* monoclinic Br2PdPtSe (space group Cm, monoclinic), temperature: 300, bands: hse06, carriers: electrons, doping: 19: AMSET (r2SCAN's bands fitted to HSE06's, with spin-orbit coupling) share of polar phonons in the pure crystal's scattering of electrons at 300 K 87 %, rate at which polar phonons scatter electrons in the pure crystal at 300 K 53.2 per ps, conductivity with 10¹⁹ electrons per cm³ at 300 K by AMSET 123 S/cm, Seebeck coefficient with 10¹⁹ electrons per cm³ at 300 K by AMSET -288 μV/K